Q: What does PET-OMat-S (machine-learned potential) give for trigonal Cd5ZnSe5Te in P3, No. 143?
A: The E_form is -0.60 eV per atom.

Q: What does PBEsol+DMFT give for orthorhombic RhCo3Ni in Imm2, No. 44?
A: The calculated energy gap is 0.00 eV.

Task: estimate the HSE06+D3 result for C6H14Se5 in C2 (at 3 GPa).
Answer: calculated smallest valence-to-conduction band gap at the same k-point 4.075 eV

Q: What does PET-MAD-S 1.6 (machine-learned potential) give for rhombohedral KCd2Hg2Sb3 in R-3m, No. 166?
A: The Hill-averaged shear modulus GH is 14.10 GPa, the Young's modulus (Voigt–Reuss–Hill average) is 35.81 GPa, the single-crystal elastic constant C11 is 66.99 GPa, the single-crystal elastic constant C12 is 29.13 GPa, the single-crystal elastic constant C13 is 10.17 GPa and the single-crystal elastic constant C33 is 28.96 GPa.

Q: What does SG4 give for triclinic Ag5In2 in P-1, No. 2?
A: The calculated energy gap is 0.00 eV.

Task: estimate the PET-OMat-S (machine-learned potential) result for LiCdSeH in R-3m.
Answer: frequency of the lowest Γ-point optical mode (negative values denote imaginary frequencies) -175.4 1/cm

Task: estimate the mBJ result for tetragonal K2NiCl5 in I4mm, No. 107 (using the Rb2NiCl5 cell parameters).
Answer: magnetic moment 0.12 μB per atom

Task: estimate the BLYP result for Rb2MnBr4 in Fmmm (-1% uniaxial strain along [001]).
Answer: magnetic moment 0.00 μB per atom

Q: What does r2SCAN meta-GGA give for cubic Mg2SiSe4 in Fd-3m, No. 227?
A: The E_form is -0.94 eV per atom.

Task: estimate the r2SCAN meta-GGA result for rhombohedral YCo2NiGa4 in R-3m, No. 166.
Answer: volume per atom 14.9 Å³ per atom

Q: What does SCAN+rVV10 give for tetragonal ScPt5As in P4/mmm, No. 123?
A: The volume per atom is 15.6 Å³ per atom.

Q: What does MACE-MPA-0 (machine-learned potential) give for IrCo3CuAl3 in P4mm?
A: The Hill-averaged shear modulus GH is 70.11 GPa, the Young's modulus (Voigt–Reuss–Hill average) is 187.0 GPa, the single-crystal elastic constant C11 is 218.3 GPa, the single-crystal elastic constant C12 is 185.2 GPa, the single-crystal elastic constant C13 is 144.1 GPa and the single-crystal elastic constant C33 is 306.3 GPa.

Task: estimate the PET-OMat-S (machine-learned potential) result for Nd3FeSn in Pm-3m (remark: without LO-TO splitting).
Answer: highest Γ-point phonon frequency 119 1/cm

Q: What does HSE06 hybrid DFT give for t-HfO2 ([001]–[110] shear strain: +1.5%) (remark: doubtful: two programs disagree under PBEsol)?
A: The nearest-neighbor distance averaged over all atoms is 2.051 angstrom, the shortest O nearest-neighbour distance is 2.051 angstrom and the longest O–X distance (X = first-shell neighbor) is 2.055 angstrom.

Q: What does r2SCAN meta-GGA give for monoclinic OsRuRh8 in P2/m, No. 10 ((100)-plane biaxial strain: -1%)?
A: The total energy per atom referenced to zero strain is 5.649 meV per atom and the mean in-plane stress (negative in compression) is -6.816 GPa.

Task: estimate the PET-OMat-S (machine-learned potential) result for hexagonal V4PbC2As in P-6m2, No. 187 (using the V4GaC2As cell parameters).
Answer: single-crystal elastic constant C44 127.3 GPa, Poisson's ratio (Voigt–Reuss–Hill average) 0.289, longitudinal acoustic velocity (polycrystalline average) 6.664 km/s, transverse elastic wave velocity in the polycrystal 3.631 km/s and elastic Debye temperature θD 526.2 K